Calculated properties

Within ωB97X-D3(BJ), gaseous Nb(NtBu)Br⁻ (quartet, anion of: bromo(tert-butylimido)niobium) is found to have a Hirshfeld partial charge on niobium of 0.05 e, a NtBu Hirshfeld charge of -0.59 e, a Hirshfeld partial charge on bromine of -0.47 e, a spin population (Hirshfeld) of the niobium atom of 2.93, a Hirshfeld spin on the t-butylimido ligand of 0.01 and a spin population (Hirshfeld) of the bromine atom of 0.06.

zinc at the Σ5 [001](210) symmetrical tilt grain boundary in fcc iridium (solute coverage 1.21 atoms/nm²) was studied in r2SCAN (remark: this method missed its lab check), where its E_seg at the most stable site (reference: most stable site in bulk Ir, negative = bound) equals -0.37 eV.

Within transition-state theory with Eckart tunneling on ωB97M-V//ωB97X-D3(BJ), gas-phase CH3CH2I activation by RhCl(CO) through oxidative addition to yield Rh(C2H5)ClI(CO) (remark: this method missed its lab check on rates; needs a change of spin, so may be far slower; overstated, as the saddle lies below the reactants; may be far slower at low pressure; backside and radical paths weren't searched) is found to have a log₁₀ reaction probability per collision (100 °C, singlet surface, high-pressure limit) of -3.1, a log₁₀ reaction probability per collision (200 °C, singlet surface, high-pressure limit) of -3.6, a log₁₀ reaction probability per collision (300 °C, singlet surface, high-pressure limit) of -3.9 and a log₁₀ reaction probability per collision (400 °C, singlet surface, high-pressure limit) of -4.1.

dissociative electron ionisation of an isolated CrBr2 molecule giving neutral CrBr, Br⁺ and 2 outgoing electrons was studied in ωB97M-V//ωB97X-D3(BJ) (remark: not checked against measurements), where its 0 K thermochemical limit for the reaction equals 14.80 eV.

The reaction SiMe3(NEt2) → SiMe3* + NEt2* (SiMe3(NEt2) = (diethylamino)trimethylsilane) on bare (110) face of molybdenum (1.12 nm² of surface per supercell) was studied in RPBE//r2SCAN+rVV10 (remark: not checked against measurements), where its energy of the adsorbed products relative to the separated reactants equals -0.04 eV.

Within optB88-vdW on rev-vdW-DF2 geometries, an ordered monolayer of the carboxylic acid C12H22O2 (R-COOH → RCOO* + H*, R = undec-10-enyl, H* on a surface anion) on clean Cu2O(111) surface (remark: not checked against measurements; a non-stoichiometric surface may be more stable; a small difference, which magnifies errors; at one density or more, not every molecule is bonded to the surface; at one density or more, protons moved, so the layer isn't quite the equation's product; at one density or more, includes a rearrangement of the surface) is found to have a reaction energy ΔE_r per molecule inserted into the monolayer (from 3.23 to 4.84 molecules/nm², negative if downhill) of -2.3 eV.

ScCd7 [Cmcm] (r2SCAN cell and atomic positions, with b > c > a) was studied in HSE06, where its ballistic conductance per unit area across the (001) plane equals 0.424 ×10¹⁵ S/m², its ballistic conductance per unit area across the (100) plane equals 0.413 ×10¹⁵ S/m², its ballistic conductance per unit area across the (010) plane equals 0.433 ×10¹⁵ S/m², its ballistic conductance per unit area across the (110) plane equals 0.426 ×10¹⁵ S/m², its ballistic conductance per unit area across the (101) plane equals 0.420 ×10¹⁵ S/m² and its ballistic conductance per unit area across the (011) plane equals 0.450 ×10¹⁵ S/m².

An ordered monolayer of the thiol C12H10S (R-SH → RS* + ½ H2, R = biphenyl-4-yl) on bare Cu(100) was studied in optB88-vdW on rev-vdW-DF2 geometries (remark: this kind of calculation missed its lab check; without the metal adatoms that real thiolates bind), where its surface density that minimises the energy per adsorbed molecule (3.94, 4.51 and 5.26 compared) equals 4.51 molecules/nm².